Simulation summary

With HSE06 on r²SCAN geometries, we obtain for an O atom (bonded to 3 Ga; 3.06 Å from the defect) at an O vacancy (charge 0; the missing O was bonded to 3 Ga; nearest metals Ga at 1.1 Å, Ga at 1.7 Å, Ga at 2.6 Å, Ga at 3.1 Å and Ga at 3.5 Å) in amorphous Ga2O3 (remark: such values missed their lab check; a learned potential made the glass) a quadrupole coupling C_Q of ¹⁷O of 5.92 MHz.

Calculations on an O atom (bonded to 2 In and 1 Zn at 1.92 to 2.12 Å) in amorphous multicomponent oxide with In, Ga and Zn cations in a mole ratio of 1:1:2 (melt-quench model no. 2, without defects) with r²SCAN (remark: such values missed their lab check; a learned potential made the glass) yield a quadrupole coupling C_Q of ¹⁷O of 4.25 MHz and a field-gradient asymmetry η of 0.44.